Calculated properties

| Crystal | Space group | Functional | Remark | Formation energy per atom [eV/atom] |
|---|---|---|---|---|
| Ga6InN4Sb3 | #8 | PBEsol | - | -0.05 |
| CrPt2Al | P4/mmm | MS2 | doubtful: it includes the strain energy of another functional's geometry | -0.66 |
| CoPb2O2Cl2 | #139 | optB88-vdW | doubtful: it includes the strain energy of another functional's geometry | -1.27 |
| PSF3 | #31 | rev-vdW-DF2 | - | -1.94 |
| indium titanium fluoride In2TiF6 | #164 | WC | - | -2.76 |
| YInC3N6 | Cm | PET-OMAD-S (machine-learned potential) | - | -0.39 |
| InGa6As4Sb3 | Cm | PBEsol | - | -0.19 |
| platinum copper phosphide Pt5CuP | #123 | rSCAN | doubtful: it includes the strain energy of another functional's geometry | -0.27 |